First-principles data

SrSi (R-3m, rhombohedral) was studied in r2SCAN+D3(BJ), where its density of electronic states g(E) within roughly 0.2 eV on either side of the Fermi level equals 0.590 states/eV per atom and its mean Fermi speed equals 4.971 10⁵ m/s.